Calculations on the aqueous reaction H2SO4 + Sn(OH)2(CH3)(OSn(OH)2(CH3)) → Sn(OH)3(CH3) + Sn(OH)2(CH3)(OS(O)2(OH)) (undissociated species, c = 1 mol/L, pure H2O as implicit solvent only) with DLPNO-CCSD(T)/CBS//B3LYP-D4 plus ωB97M-V/SMD solvation (remark: checked against only a few measurements) yield a Δ_rG(25 °C) of -35.8 kJ/mol. With DFT-LDA, we obtain for antipolar orthorhombic (Pbca) ZrO₂ co-doped with 3.12 cat.% In and 3.12 cat.% Ta (cell and ions relaxed to zero stress, single Zr₃₀InTaO₆₄ SQS cell) (remark: not checked against measurements) a shortest lattice parameter of the pseudocubic cell of 4.983 Å, a median of the three pseudocubic lattice parameters of 5.030 Å and a largest pseudocubic lattice parameter of 5.208 Å. With ωB97X-D3(BJ), we obtain for gaseous GaMe(OH)2⁻ (doublet, anion of: dihydroxo(methyl)gallium) a zero-point energy correction of 1.652 eV. Calculations on Ti on Hf's site in a stack of monoclinic HfO₂(010) between TiN(001) electrodes with 3.7 more O per nm² (6-fold O-coordinated site in m-HfO₂, 3.2 Å from the electrode's outermost plane at interface 1, 9.4×10¹³ cm⁻²) with LAK (remark: one site in one model) yield a Bader electron transfer from the defect to the electrode of 0.04 and a titanium Bader charge of 2.37 e.